Calculated properties

Calculations on conversion of the ring species cyclo[C(CH2CH3)CH(O)CHCHCHCH]* to cyclo[C(CH2CH2)CH(O)CHCHCHCH]* with release of H* onto Ru(10-11) with r2SCAN+rVV10//rev-vdW-DF2 (remark: not checked against measurements) yield a reaction energy relative to isolated adsorbed species, without coadsorbate interactions of -0.49 eV.

With RPBE//r2SCAN+rVV10, we obtain for the reaction O-H* + Hf(NO3)4 → O-Hf(NO3)3* + HNO3 on TiN(111) ending in a complete oxygen layer at the would-be nitrogen sites, with every third O atom bonded to H (0.93 nm² periodic slab model) (remark: not checked against measurements) a reaction energy from the separated reactants to the separated products of 0.63 eV and an overall reaction energy, separated reactants to separated products (annealed surface) of 0.46 eV.

With optB88-vdW//rev-vdW-DF2, we obtain for the H-transfer step from adsorbed Ni(CH2CHCH2)2 to the Ni(111) surface, Ni(CH2CHCH2)2* → Ni(CH2CHCH2)(CH2CHCH)* + H* (remark: this method puts whole depositions too far uphill) a reaction energy relative to isolated adsorbed species, without coadsorbate interactions of -0.47 eV.

With optB88-vdW//rev-vdW-DF2, we obtain for PF* dissociation to F* and P* on the Al/Ir-terminated IrAl(110) surface (remark: not checked against measurements; an adsorbate has partly split) a reaction energy relative to isolated adsorbed species, without coadsorbate interactions of 0.02 eV.

Calculations on the reaction Mo(NMe2)4 → Mo(NMe2)3* + NMe2* (Mo(NMe2)4 = tetrakis(dimethylamido)molybdenum) on bare Mo(110) (1.12 nm² cell) with RPBE//r2SCAN+rVV10 (remark: not checked against measurements; other bonds change too) yield a ΔE_rxn (separated reactants → adsorbed products) of -1.34 eV.

Calculations on the reaction CH4* → CH3* + H* on Rh(111) precovered with 4.0 CHC per nm² (1.01 nm² cell) with rev-vdW-DF2 (remark: not checked against measurements; the surface itself rearranges; the layer rearranges into a lower form than its reference) yield a reaction energy relative to isolated adsorbed species, without coadsorbate interactions of 0.17 eV.

Calculations on the fragmentation of surface-bound Mo(PF3)4 into surface-bound Mo(PF3)3 and PF3 on the silicon-terminated (10-11) face of MoSi2 in its hexagonal form with RPBE//rev-vdW-DF2 (remark: this method puts whole depositions too far uphill) yield a reaction energy relative to isolated adsorbed species, without coadsorbate interactions of -1.32 eV.

Calculations on the reaction Si2H6* + Cl* → SiH3SiH2* + HCl* on Si-terminated IrSi(011) (axes b < a < c) with RPBE//rev-vdW-DF2 (remark: not checked against measurements; an adsorbate has partly split) yield a reaction energy relative to isolated adsorbed species, without coadsorbate interactions of -0.49 eV.

Calculations on the reaction HfCp(NMe2)3 → C11H22HfN3* + H* (by C-H scission; HfCp(NMe2)3 = (cyclopentadienyl)tris(dimethylamido)hafnium) at a full inhibitor layer of pivalic acid (bound by tBuCOOH → C5H9O2* + ½ H2; 3.4 per nm²), less one molecule per cell, on clean copper (111) surface (1.48 nm² periodic slab model) with optB88-vdW//r2SCAN+rVV10 (remark: not checked against measurements; the inhibitors move aside, over an unknown barrier) yield a ΔE_rxn (separated reactants → adsorbed products) of -0.33 eV.

Calculations on H loss from adsorbed SiHN(C(CH3)(NCH(CH3)2))(CH(CH3)2) to give SiN(C(CH3)(NCH(CH3)2))(CH(CH3)2)* and H* on the Si termination of NiSi2(111) with rev-vdW-DF2 (remark: not checked against measurements) yield a reaction energy relative to isolated adsorbed species, without coadsorbate interactions of -0.08 eV.

Calculations on *AlBr2Cl → *AlBrCl + *Br on the Al/Sc-terminated Al3Sc(111) facet with optB88-vdW//rev-vdW-DF2 (remark: this method puts whole depositions too far uphill) yield a reaction energy relative to isolated adsorbed species, without coadsorbate interactions of -0.19 eV.

With r2SCAN+rVV10, we obtain for the reaction Si-O + H2O → Si-OH + H-O of one molecule with one Si-O bond in amorphous ZrSiO4 (mean over 3 typical bonds) (remark: this method missed its lab check on reaction energies; a learned potential made the glass; the search is unsure in glasses with a metal; at some sites the attacked bond doesn't fully break) a reaction energy relative to the gas-phase molecule and the pristine glass (negative = exothermic) of 0.15 eV.

With r2SCAN+rVV10//rev-vdW-DF2, we obtain for the reaction CCCC* → 2 C2* on Ni/Si-terminated NiSi(111) (remark: not checked against measurements) a reaction energy relative to isolated adsorbed species, without coadsorbate interactions of -0.29 eV.

Calculations on the reaction [C5H13O2Si]* + Mo(CO)6 → [C5H13O2Si]Mo(CO)5* + CO at a full inhibitor layer of trimethoxy(propyl)silane (bound by Si(nPr)(OMe)3 → SiC5H13O2* + CH2O* + ½ H2; 2.0 per nm²) on clean tungsten (110) surface (1.48 nm² periodic slab model) with r2SCAN+rVV10 (remark: not checked against measurements) yield a ΔE_rxn (separated reactants → adsorbed products) of 1.02 eV.

With r2SCAN+rVV10, we obtain for the reaction Cl* + H* → HCl(g) (recombinative desorption) at the two atoms of one dimer (Si-Cl and Ge-H) on otherwise Cl-terminated Si(001)-(2×1) (2.36 nm² simulation cell) (remark: not checked against measurements) a reaction energy to the separated products of 2.65 eV, an energy change of reaction up to the adsorbed products of 2.01 eV and a desorption energy of the gaseous product of 0.63 eV.

Calculations on the reaction O-H* + O-AlMeCl* → (O)2AlCl* + CH4 (later ligand exchange; following O-H* + AlMe2Cl → O-AlMeCl* + CH4; the grafted Al is bonded to one O and two OH of the surface) on α-Al2O3(0001), hydroxylated, 15.3 bridging OH groups/nm² (1.37 nm² simulation cell) with HSE06-D3(BJ)//r2SCAN+rVV10 (remark: not checked against measurements) yield a reaction energy to the separated products of -1.26 eV, an energy change of reaction up to the adsorbed products of -1.47 eV and a desorption energy of the gaseous product of 0.22 eV.

With rev-vdW-DF2//r2SCAN+rVV10, we obtain for the etch step *TaBr3 + *Br → TaBr4(g) (the Ta is an adatom, and takes Br from the terrace) on Ta(110) with 3.3 Br/nm² on the terrace (in-plane supercell area: 1.23 nm2) (remark: not checked against measurements; its electronic state is in doubt) a ΔE to the adsorbed final state, prior to desorption of 0.53 eV.

Calculations on the dissociation step *Co(CO)2 → *Co(CO) + *CO on the (0001) facet of Co with rev-vdW-DF2 (remark: this method puts whole depositions too far uphill) yield a reaction energy relative to isolated adsorbed species, without coadsorbate interactions of 0.17 eV.

With HSE06-D3(BJ)//r2SCAN+rVV10, we obtain for the reaction GeH4 → GeH3* + H* on bare Ge(100) slab with buckled Ge–Ge dimers in p(2×2) periodicity (1.28 nm² periodic slab model) (remark: not checked against measurements) a ΔE_rxn (separated reactants → adsorbed products) of -1.51 eV.

With r2SCAN+rVV10//rev-vdW-DF2, we obtain for the reaction CH2C* → CHC* + H* on Si-terminated HfSi(210) (axes b < c < a) (remark: not checked against measurements) a reaction energy relative to isolated adsorbed species, without coadsorbate interactions of 0.55 eV.

Calculations on the step Al(C2H5)2(ad) + [Ni(tmeda)Cl2](ad) → Al(C2H5)2Cl(ad) + [Ni(tmeda)Cl](ad) at the Al/Ni-terminated (110) face of NiAl (tmeda: tetramethylethylenediamine) with optB88-vdW//rev-vdW-DF2 (remark: this method puts whole depositions too far uphill) yield a reaction energy relative to isolated adsorbed species, without coadsorbate interactions of -1.14 eV.

Calculations on the H-transfer step from adsorbed CH2CH2OH to the Pt(111) surface, CH2CH2OH* → CH2CHOH* + H* with optB88-vdW//rev-vdW-DF2 (remark: not checked against measurements) yield a reaction energy relative to isolated adsorbed species, without coadsorbate interactions of -0.25 eV.

Calculations on the reaction Ti(N(CH3)2)2Cl* + AlH(CH3)2Cl* → TiH(N(CH3)2)2Cl* + Al(CH3)2Cl* on Al-terminated γ-TiAl(110) with rev-vdW-DF2 (remark: this method puts whole depositions too far uphill; a bond is so stretched that an adsorbate may be little more than its pieces) yield a reaction energy relative to isolated adsorbed species, without coadsorbate interactions of -0.39 eV.

With HSE06-D3(BJ)//r2SCAN+rVV10, we obtain for the reaction Si(OH)(OtBu)3 → C12H27O4Si* + H* (by O-H scission, opening one of the surface's Si-O bonds; Si(OH)(OtBu)3 = tris(tert-butoxy)(hydroxy)silane) on a-SiO2 slab with 4.1 surface OH per nm² (1.45 nm² periodic slab model) (remark: not checked against measurements; one patch of a glass that a learned potential made; the slab has a lower form) a reaction energy before product desorption, relative to the separated reactants, with the surface annealed of -1.61 eV.